harmonic transition-state theory on r2SCAN+rVV10//rev-vdW-DF2 gives the elementary step CH₂CH* + * → CH₂C* + H* on Ir(111) (remark: the same calculation in rev-vdW-DF2 missed its lab check on barriers) a log10(kf/s⁻¹) at 200 °C of 13.0, a log10(kf/s⁻¹) at 300 °C of 13.1, a log10(kf/s⁻¹) at 400 °C of 13.1 and a log₁₀(k_−1/s⁻¹), reverse step, per site with θ = 1 for each reacting adsorbate, T = 300 °C of 6.8.
harmonic transition-state theory on rev-vdW-DF2 gives the reaction Si(CH3)2(OC(CH3)(CHC(CH3)(O)))* → Si(CH3)(OC(CH3)(CHC(CH3)(O)))* + CH3* on Co(0001) (remark: this method missed its lab check on barriers) a log10(kf/s⁻¹) at 200 °C of 7.1, a log10(kf/s⁻¹) at 300 °C of 8.0, a log10(kf/s⁻¹) at 400 °C of 8.7 and a log₁₀(k_−1/s⁻¹), reverse step, per site with θ = 1 for each reacting adsorbate, T = 300 °C of 5.0.
harmonic transition-state theory on rev-vdW-DF2 predicts that RuCl₄* + Zn* → RuCl₃* + ZnCl* on Ru(0001) (remark: this method missed its lab check on barriers; the saddle is only one stage's, and another may be higher; a lower path, on which other bonds change too, may exist; DFT didn't follow the whole path) has a log10 of the forward rate coefficient in s⁻¹ per surface site at 200 °C, for unit coverages of the reactants of 4.8, a log10 of the forward rate coefficient in s⁻¹ per surface site at 300 °C, for unit coverages of the reactants of 6.3, a log10 of the forward rate coefficient in s⁻¹ per surface site at 400 °C, for unit coverages of the reactants of 7.4 and a log₁₀(k_−1/s⁻¹), reverse step, per site with θ = 1 for each reacting adsorbate, T = 300 °C of 9.1.
harmonic transition-state theory on rev-vdW-DF2 predicts that the reaction AlH(CH3)Br* → AlH(CH3)* + Br* on Al-terminated Al3Ti(110) (remark: this method missed its lab check on barriers) has a log10(kf/s⁻¹) at 200 °C of 11.4, a log10(kf/s⁻¹) at 300 °C of 11.6, a log10(kf/s⁻¹) at 400 °C of 11.7, a log₁₀(k_−1/s⁻¹), reverse step, per site with θ = 1 for each reacting adsorbate, T = 300 °C of 12.6 and a log10 of the fraction of gas-phase collisions with the surface that lead to reaction at 300 °C of 0.0.
harmonic transition-state theory on r2SCAN+rVV10//rev-vdW-DF2 predicts that MoO₂Cl₂* + BH₂* → MoO₂Cl* + BH₂Cl* on Mo(110) (remark: the same calculation in rev-vdW-DF2 missed its lab check on barriers; no saddle was found on the path) has a log10 of the forward rate coefficient in s⁻¹ per surface site at 200 °C, for unit coverages of the reactants of -0.2, a log10 of the forward rate coefficient in s⁻¹ per surface site at 300 °C, for unit coverages of the reactants of 2.1, a log10 of the forward rate coefficient in s⁻¹ per surface site at 400 °C, for unit coverages of the reactants of 3.7 and a log₁₀(k_−1/s⁻¹), reverse step, per site with θ = 1 for each reacting adsorbate, T = 300 °C of 8.4.
harmonic transition-state theory on rev-vdW-DF2 predicts that I atom transfer from adsorbed SiF₂I to the Si-terminated TaSi₂(10-12) surface, leaving SiF₂* (remark: this method missed its lab check on barriers) has a log10(kf/s⁻¹) at 200 °C of 11.2, a log10(kf/s⁻¹) at 300 °C of 11.5 and a log10(kf/s⁻¹) at 400 °C of 11.7.
harmonic transition-state theory on optB88-vdW//rev-vdW-DF2 gives the dissociation step COH(ad) → OH(ad) + C(ad) on δ-Ni₂Si(100) with nickel termination (unit cell with b < a < c) (remark: the same calculation in rev-vdW-DF2 missed its lab check on barriers) a log10(kf/s⁻¹) at 200 °C of 1.3, a log10(kf/s⁻¹) at 300 °C of 3.3, a log10(kf/s⁻¹) at 400 °C of 4.7 and a log₁₀(k_−1/s⁻¹), reverse step, per site with θ = 1 for each reacting adsorbate, T = 300 °C of 0.3.
harmonic transition-state theory on rev-vdW-DF2 predicts that the reaction CN* → C* + N* on Si-terminated PtSi(011) (axes b < a < c) (remark: this method missed its lab check on barriers; the surface itself rearranges; a much lower path may exist) has a log10(kf/s⁻¹) at 200 °C of -27.6, a log10(kf/s⁻¹) at 300 °C of -20.8, a log10(kf/s⁻¹) at 400 °C of -16.0 and a log₁₀(k_−1/s⁻¹), reverse step, per site with θ = 1 for each reacting adsorbate, T = 300 °C of 3.4.
harmonic transition-state theory on RPBE//rev-vdW-DF2 predicts that the reaction Al(N(CH3)2)* → Al* + N(CH3)2* on W(110) has a log10(kf/s⁻¹) at 200 °C of 7.4, a log10(kf/s⁻¹) at 300 °C of 8.4, a log10(kf/s⁻¹) at 400 °C of 9.1 and a log₁₀(k_−1/s⁻¹), reverse step, per site with θ = 1 for each reacting adsorbate, T = 300 °C of 8.1.
harmonic transition-state theory on r2SCAN+rVV10//rev-vdW-DF2 gives Cl atom transfer from adsorbed SiCl₂I₂ to the Si-terminated CoSi₂(111) surface, leaving SiClI₂* (remark: the same calculation in rev-vdW-DF2 missed its lab check on barriers) a log10(kf/s⁻¹) at 200 °C of 1.2, a log10(kf/s⁻¹) at 300 °C of 3.4, a log10(kf/s⁻¹) at 400 °C of 4.9, a log₁₀(k_−1/s⁻¹), reverse step, per site with θ = 1 for each reacting adsorbate, T = 300 °C of -6.8 and a log10 of the fraction of gas-phase collisions with the surface that lead to reaction at 300 °C of -9.2.
harmonic transition-state theory on r2SCAN+rVV10//rev-vdW-DF2 gives the MoSi₂(10-11) surface reaction CH₂OH* → CHOH* + H* (hexagonal crystal structure, Si-terminated slab) (remark: the same calculation in rev-vdW-DF2 missed its lab check on barriers; the surface itself rearranges) a log10(kf/s⁻¹) at 200 °C of 3.3, a log10(kf/s⁻¹) at 300 °C of 5.1 and a log10(kf/s⁻¹) at 400 °C of 6.4.
harmonic transition-state theory on RPBE//rev-vdW-DF2 predicts that the reaction TiCpCl3* → Ti(cyclo[CCHCHCHCH])Cl3* + H* on Si-terminated C49-TiSi2(021) (axes a < c < b) (remark: further bonds break past the saddle; the reactant is unbound in this method, so this means little) has a log10(kf/s⁻¹) at 200 °C of 2.0, a log10(kf/s⁻¹) at 300 °C of 3.7 and a log10(kf/s⁻¹) at 400 °C of 4.9.
harmonic transition-state theory on r2SCAN+rVV10//rev-vdW-DF2 gives SiClI₂(ads) → SiI₂(ads) + Cl(ads) on TiSi(210) (Si termination, b < c < a setting) (remark: the same calculation in rev-vdW-DF2 missed its lab check on barriers; only an estimate, as no saddle converged) a log10(kf/s⁻¹) at 200 °C of 10.8, a log10(kf/s⁻¹) at 300 °C of 11.2 and a log10(kf/s⁻¹) at 400 °C of 11.5.
harmonic transition-state theory on r2SCAN+rVV10//rev-vdW-DF2 gives the reaction RuH2(PF3)* → RuH(PF3)* + H* on Al-terminated RuAl(100) (remark: the same calculation in rev-vdW-DF2 missed its lab check on barriers) a log10(kf/s⁻¹) at 200 °C of 3.8, a log10(kf/s⁻¹) at 300 °C of 5.6, a log10(kf/s⁻¹) at 400 °C of 6.8 and a log₁₀(k_−1/s⁻¹), reverse step, per site with θ = 1 for each reacting adsorbate, T = 300 °C of 13.0.
harmonic transition-state theory on RPBE//rev-vdW-DF2 gives CH₃OH* → CH₂OH* + H* on Rh(111) precovered with 3.0 CH₂CHCH₂/nm² (in-plane cell area 1.01 nm²) (remark: the reactant is unbound in this method, so this means little) a log10(kf/s⁻¹) at 200 °C of 1.3, a log10(kf/s⁻¹) at 300 °C of 3.1 and a log10(kf/s⁻¹) at 400 °C of 4.3.
harmonic transition-state theory on r2SCAN+rVV10//rev-vdW-DF2 predicts that the reaction N(CH3)2* + N2H4* → HN(CH3)2* + NH2NH* on N-terminated ε-TaN(10-11) (remark: the same calculation in rev-vdW-DF2 missed its lab check on barriers) has a log10 of the forward rate coefficient in s⁻¹ per surface site at 200 °C, for unit coverages of the reactants of 9.5, a log10 of the forward rate coefficient in s⁻¹ per surface site at 300 °C, for unit coverages of the reactants of 10.0, a log10 of the forward rate coefficient in s⁻¹ per surface site at 400 °C, for unit coverages of the reactants of 10.4 and a log₁₀(k_−1/s⁻¹), reverse step, per site with θ = 1 for each reacting adsorbate, T = 300 °C of 4.9.